r2SCAN, for one domain at 0 K run on BaGeTeO6 (space group #149) finished: absolute value of the piezoelectric charge constant d33 along the c axis = 0.0 pC/N
PBEsol, for one domain at 0 K run on Li2HgBr4 (space group #7) finished: absolute value of the piezoelectric charge constant d33 along the c axis = 21.5 pC/N
r2SCAN, for one domain at 0 K run on Li2CdSnS4 (space group I-42m) finished: absolute value of the piezoelectric charge constant d33 along the c axis = 0.0 pC/N
r2SCAN+rVV10, for one domain at 0 K run on Ba4OBr3Cl3 (space group #186) finished: absolute value of the piezoelectric charge constant d33 along the c axis = 24.2 pC/N